| Compound | Space group | Case | Method | Result |
|---|---|---|---|---|
| B1 rubidium bromide | - | -3% axial strain in the [001] direction | PET-OMAD-S (machine-learned potential) | elastic strain energy 4.035 meV atom⁻¹; uniaxial stress (tension positive) -1.175 GPa |
| Pb₂S₆SnZr | Cm, No. 8 | - | HSE06@PBE | calculated Eg^dir 2.367 eV |
| PtS₂Se₂Zr | C2/m, No. 12 | -0.5% (100) biaxial strain | LDA | elastic strain energy 0.395 meV atom⁻¹; average in-plane stress (σxx + σyy)/2 (tensile > 0) -0.626 GPa |
| HfGeO₄ (hafnium germanate) | Cmmm, No. 65 | - | SevenNet-0 (machine-learned potential) | heat of formation -2.56 eV per atom |